Crystal & System & Theory & Remark & Result \\
\hline
P6₃mc phase of ZnO with 2.08% of its zinc atoms replaced by germanium (8.8×10²⁰ cm⁻³) & periodic array of neutral dopants, at the undoped r2SCAN lattice, site symmetry 3m & r²SCAN & not checked against measurements & average Ge nearest-neighbor distance 1.808 Å; minimum nearest-neighbor bond length d_min of Ge 1.807 Å; maximum Ge–ligand bond length 1.811 Å; magnitude of the Ge off-centring from the lattice site 0.02 Å; mean nearest-neighbour distance at the substitution site in the pristine host 1.973 Å \\
GaN (P63mc) with Ge on 2.08% of the N sites (9.2×10²⁰ cm⁻³) & periodic array of neutral dopants, at the undoped r2SCAN lattice, site symmetry 3m & r²SCAN & not checked against measurements & average Ge nearest-neighbor distance 2.252 Å; minimum nearest-neighbor bond length d_min of Ge 2.233 Å; maximum Ge–ligand bond length 2.259 Å; magnitude of the Ge off-centring from the lattice site 0.05 Å; magnetic moment per dopant atom 1 μ_B; mean nearest-neighbour distance at the substitution site in the pristine host 1.948 Å \\